DFT results

dysprosium pyrogermanate pyrochlore by HSE (remark: 4f levels left out) → theoretical minimum direct energy gap 5.30 eV, theoretical band gap with SOC 5.17 eV
LaKTe2 (space group R-3m) by HSE → theoretical minimum direct energy gap 2.81 eV, theoretical band gap with SOC 1.91 eV